Calculated properties

a single Si adatom on bare RuO2(110) by RPBE (remark: not checked against measurements; the slab's magnetism may be an artefact) → adsorption energy from the free atom (negative if bound) -5.088 eV